DFT results

Compound & Symmetry & Method & Bader partial charge averaged over La sites [e] & Bader partial charge averaged over Th sites [e] & Bader partial charge averaged over U sites [e] & Bader partial charge averaged over N sites [e] \\
\hline
monoclinic La$_3$Th$_2$UN$_6$ & C2/m, No. 12 & r2SCAN & 1.44 & 2.11 & 2.24 & -1.80 \\